First-principles data

formula; symmetry; case; method; remark; conduction-band effective mass [m₀]
ordered Cs0.2Rb0.8Br; Immm, #71; -; LDA; -; 0.35
KAgLa2Cd2F12; P-6; -; PBEsol; -; 0.54
ordered ZnSe0.5Te0.5; Cm, #8; -; LDA; -; 0.07
bismuth selenoiodide; P21/m, #11; sheet, 2 monolayers; r2SCAN+D3(BJ); -; 0.22
ordered Zn0.5Cd0.5SbTe2Cl; C2/m, #12; -; r2SCAN; -; 0.20
C14N2H6SeS; P1; -; vdW-DF3-opt2; -; 0.46
Be4SiC3N8; C2, #5; -; HSE06; -; 0.38
W3TeO12; R-3, #148; -; PBEsol; doubtful; 0.61
Sn2Si5C; I-4, #82; -; PBEsol; doubtful: the gap is so narrow that the bands may be inverted; 0.24
ordered Ba0.5Sr0.5PdTe; Pc, #7; -; optB88-vdW; -; 0.24
ordered Al1.5Ga0.5Te5; Cm, #8; -; rev-vdW-DF2; -; 0.24
CoAlCl6; C2; -; LDA; doubtful; 4.70
MnGeCl4; C2/m; -; LDA; doubtful; 1.92
Sn3Ge2Si; I-4m2, #119; -; HSE06; -; 0.02
ordered InTe0.75S0.25; Fmm2, #42; -; r2SCAN-L; doubtful: the gap is so narrow that the bands may be inverted; 0.57
In2GaP2As; Cm; -; SCAN+rVV10; -; 0.05
InGa4P2As3; I-4m2; -; r2SCAN; -; 0.07
MgPb5Se3S3; P4/mmm, #123; -; PBEsol; doubtful: the gap is so narrow that the bands may be inverted; 0.21
ordered In0.25Ga0.75Te0.5Se0.5; Cm, #8; sheet, 2 monolayers; rev-vdW-DF2; -; 0.13
Co2Sr6C6P5N; Pm, #6; -; PBEsol; -; 1.33
Tl2YNaCl6; R-3, #148; -; r2SCAN+SOC; -; 0.88
ordered WS1.5Te0.5; P2/m, #10; sheet, 1-layer; rev-vdW-DF2; -; 0.46
InSbS; C2/m, #12; sheet, 2 monolayers; LDA; -; 0.18
HBiSe2O6; Cc; sheet, 2 layers; HSEsol+SOC; -; 1.54
AlGeO3; P-31m, #162; -; PBEsol; -; 0.40
CuNbO3; P-1; -; r2SCAN+D3(BJ)-ATM; -; 1.49
AlScY2O6; R-3, #148; -; N12; -; 1.02
tungsten ditelluride; P-6m2, #187; -; vdW-DF-cx; -; 0.45
ScRa2SbO6; Fm-3m, #225; -; PBEsol; -; 0.60
Al2SiO5; Cmcm; -; BEEF-vdW; -; 0.42
AgK2Br5; I4mm, #107; -; HSE06; -; 0.40
AlHgCdAgS4; Ama2, #40; -; r2SCAN+D3(BJ); -; 0.19